Calculated properties

formula, system, theory, remark, result
hexagonal boron nitride, "Si at the B position complexed with Al at the B position, at the measured lattice, charge -1", r²SCAN, -, Bader charge of B (mean over 2 atoms 3.0 Å from the defect's centre) 2.22 e; Bader charge of N (one atom 3.1 Å from the defect's centre) -2.31 e; Bader charge of N (mean over 2 atoms 3.2 Å from the defect's centre) -2.22 e; Bader charge of B (one atom 3.3 Å from the defect's centre) 2.22 e; Bader charge of B (one atom 3.7 Å from the defect's centre) 2.22 e; Bader charge of B (one atom 3.8 Å from the defect's centre) 2.21 e
B_i in amorphous W4N, "relaxed from the largest voids, mean over sites", r²SCAN, a learned potential made the glass, Bader charge of B (at the easiest hop's saddle) -0.49 e; Bader volume of B (at the easiest hop's saddle) 8.7 Å³; magnetic moment of B (at the easiest hop's saddle) 0 μB; distance from B to its nearest atom (at the easiest hop's saddle) 1.89 Å